DFT results

crystal; symmetry; method; result
Rh3VS4; P-43m, no. 215; r2SCAN meta-GGA; "Rh 4d electron count per atom (filled states) 8.1; E_F-referenced center of mass of the occupied Rh 4d partial DOS -2.83 eV; V 3d electron count per atom (filled states) 4.1; E_F-referenced center of mass of the occupied V 3d partial DOS -2.76 eV; S 3p electron count per atom (filled states) 4.3; E_F-referenced center of mass of the occupied S 3p partial DOS -5.06 eV"
PbCuAsO4; P-1, no. 2; r2SCAN meta-GGA; "Pb 6s electron count per atom (filled states) 1.9; occupied Pb 6s band center relative to the valence band maximum -6.41 eV; Pb 6p electron count per atom (filled states) 1.0; occupied Pb 6p band center relative to the valence band maximum -4.27 eV; Cu 3d electron count per atom (filled states) 9.6; occupied Cu 3d band center relative to the valence band maximum -1.15 eV"
Ti3Rh2Pt; P4/mmm; r2SCAN meta-GGA; "Ti 3d electron count per atom (filled states) 2.8; E_F-referenced center of mass of the occupied Ti 3d partial DOS -2.41 eV; Rh 4d electron count per atom (filled states) 8.3; E_F-referenced center of mass of the occupied Rh 4d partial DOS -3.42 eV; Pt 5d electron count per atom (filled states) 8.9; E_F-referenced center of mass of the occupied Pt 5d partial DOS -4.20 eV"
Nb8PdSi2Sb4; I-42m, no. 121; r2SCAN meta-GGA; "Nb 4d electron count per atom (filled states) 4.4; E_F-referenced center of mass of the occupied Nb 4d partial DOS -2.69 eV; Pd 4d electron count per atom (filled states) 9.4; E_F-referenced center of mass of the occupied Pd 4d partial DOS -3.68 eV; Si 3p electron count per atom (filled states) 2.7; E_F-referenced center of mass of the occupied Si 3p partial DOS -4.54 eV"
KInSiSe3; P-1, no. 2; r2SCAN+rVV10; "K 3p electron count per atom (filled states) 6.0; occupied K 3p band center relative to the valence band maximum -14.29 eV; In 5s electron count per atom (filled states) 1.8; occupied In 5s band center relative to the valence band maximum -3.27 eV; In 5p electron count per atom (filled states) 1.1; Si 3p electron count per atom (filled states) 2.3"
CePtSn; P-62m, no. 189; r2SCAN meta-GGA; "Sn 5s electron count per atom (filled states) 1.4; E_F-referenced center of mass of the occupied Sn 5s partial DOS -7.92 eV; Sn 5p electron count per atom (filled states) 2.7; E_F-referenced center of mass of the occupied Sn 5p partial DOS -3.17 eV"
Pt2Cu3Au; P4/mmm, no. 123; r2SCAN meta-GGA; "Pt 5d electron count per atom (filled states) 9.2; E_F-referenced center of mass of the occupied Pt 5d partial DOS -2.97 eV; Cu 3d electron count per atom (filled states) 9.7; E_F-referenced center of mass of the occupied Cu 3d partial DOS -2.35 eV; Au 5d electron count per atom (filled states) 9.7; E_F-referenced center of mass of the occupied Au 5d partial DOS -4.77 eV"
HfAu6Zn5; P2/m; r2SCAN meta-GGA; "Hf 5d electron count per atom (filled states) 3.5; E_F-referenced center of mass of the occupied Hf 5d partial DOS -3.27 eV; Au 5d electron count per atom (filled states) 9.7; E_F-referenced center of mass of the occupied Au 5d partial DOS -5.27 eV; Zn 3d electron count per atom (filled states) 10; E_F-referenced center of mass of the occupied Zn 3d partial DOS -7.93 eV"
Ca3La2UP6; C2/m, no. 12; r2SCAN+rVV10; "La 5d electron count per atom (filled states) 2.0; La 4f electron count per atom (filled states) 0.2; occupied La 4f band center relative to the valence band maximum -0.95 eV; U 6d electron count per atom (filled states) 3.0; U 5f electron count per atom (filled states) 2.7; occupied U 5f band center relative to the valence band maximum -0.71 eV"
V3BrCl7; Cm, no. 8; r2SCAN+U+rVV10; "V 3d electron count per atom (filled states) 3.5; occupied V 3d band center relative to the valence band maximum -2.36 eV; Br 4p electron count per atom (filled states) 5.3; occupied Br 4p band center relative to the valence band maximum -3.73 eV; Cl 3p electron count per atom (filled states) 5.4; occupied Cl 3p band center relative to the valence band maximum -3.80 eV"
MgAm2(BO3)2; C2/m, no. 12; r2SCAN meta-GGA; "O 2p electron count per atom (filled states) 4.9; occupied O 2p band center relative to the valence band maximum -6.94 eV"
LiSr3NbO6; R-3c; r2SCAN meta-GGA; "Nb 4d electron count per atom (filled states) 2.6; occupied Nb 4d band center relative to the valence band maximum -3.15 eV; O 2p electron count per atom (filled states) 5.2; occupied O 2p band center relative to the valence band maximum -1.50 eV"